- MgZnAl4O8 [F-43m]: DFT (PBEsol) energy of formation -2.92 eV per atom
- ZnHfO3 [R3c]: PW91 (remark: doubtful: it includes the strain energy of another functional's geometry) energy of formation -2.63 eV per atom
- Ta2C [P-31m]: DFT-LDA energy of formation -0.60 eV per atom [experimental value: Ta2C (P-3m1): formation enthalpy -203 kJ/mol, or -0.7013 eV/atom (298 K)]
- AuP2I [Pmma]: DFT (r2SCAN) (remark: doubtful: it includes the strain energy of another functional's geometry) energy of formation 0.12 eV per atom
- HfZrO4 [P21]: SevenNet-l3i5 (machine-learned potential) energy of formation -3.42 eV per atom
- Ti3CN2 [C2/m]: DFT (r2SCAN) energy of formation -1.68 eV per atom
- NiSi2 [P-3m1]: DFT (PBEsol) energy of formation -0.23 eV per atom [experimental value: NiSi2 (CaF2 type, Fm-3m): formation enthalpy -20.7 kcal/mol]
- ordered W0.5Mo0.5O3 [Pm], 2D slab, 1 layer thick: DFT (PBE) (remark: doubtful: it includes the strain energy of another functional's geometry) energy of formation -1.99 eV per atom
- GePbSi2C3Sn [Pm]: DFT (PBEsol) energy of formation 0.61 eV per atom
- CoPd [P-6m2]: PET-OMat-S (machine-learned potential) energy of formation 0.10 eV per atom
- Fe3Co3PdPt2Ni3 [Pm]: DFT (PBEsol) energy of formation -0.03 eV per atom
- Y2AlSnGe2 [C2/m]: AM05 (remark: doubtful: it includes the strain energy of another functional's geometry) energy of formation -0.64 eV per atom
- CeLaTe6 [Amm2]: PBE+D3(BJ) energy of formation -1.05 eV per atom
- Li4AuCuSb2 [R3m]: DFT (r2SCAN) energy of formation -0.53 eV per atom
- NiCu6 [C2/m]: MACE-MPA-0 (machine-learned potential) energy of formation 0.00 eV per atom
- SnHgS2 [R3m], 2D slab, 1 layer thick: DFT-LDA energy of formation -0.13 eV per atom